r²SCAN gives the point defect $\mathrm{Ba_{Zr}}$ in monoclinic ZrO$_2$ (net charge -2 e) (remark: such values missed their lab check, which had only other elements; HSE06 may give another structure) an initial-state Zr 3d core-level binding energy shift relative to the pristine crystal for an atom 3.4 Å from the defect center of -0.51 eV, a Zr 3d binding energy shift from the defect-free crystal in the initial-state approximation, for one atom 3.5 Å from the defect centre (lower value of 2 site types at this distance) of -0.43 eV, an initial-state chemical shift of the zirconium 3d binding energy, referenced to the perfect lattice, for the atom with the higher value of 2 distinct kinds lying 3.5 Å from the centre of the defect of -0.30 eV, a Zr 3d binding energy shift from the defect-free crystal in the initial-state approximation, for one atom 3.6 Å from the defect centre (lower value of 2 site types at this distance) of -0.37 eV, an initial-state chemical shift of the zirconium 3d binding energy, referenced to the perfect lattice, for the atom with the higher value of 2 distinct kinds lying 3.6 Å from the centre of the defect of -0.29 eV and an initial-state Zr 3d core-level binding energy shift relative to the pristine crystal for an atom 4.0 Å from the defect center of -0.54 eV.
r2SCAN molecular dynamics predicts that one impact of a neutral 25 eV Ar atom on monoclinic HfO$_2$($\bar{1}$11) after fluorination to a coverage of 18.3 F/nm² (incident along the normal, aimed at a point 0.1 Å from the middle of the widest gap between the top atoms, on a line that passes 1.73 Å from F 1.0 Å above the top and 1.85 Å from F 0.3 Å above the top, slab at 0 K, depths below the host's highest atom, negative above it) (remark: one trajectory, not a mean) has an instantaneous separation r between the projectile and its nearest neighbour at 1.2 fs of 3.41 Å, an instantaneous separation r between the projectile and its nearest neighbour at 7.1 fs of 2.87 Å, an instantaneous separation r between the projectile and its nearest neighbour at 13 fs of 2.40 Å, an instantaneous separation r between the projectile and its nearest neighbour at 19.1 fs of 2.06 Å, an instantaneous separation r between the projectile and its nearest neighbour at 25.6 fs of 1.85 Å and an instantaneous separation r between the projectile and its nearest neighbour at 30.4 fs of 1.64 Å.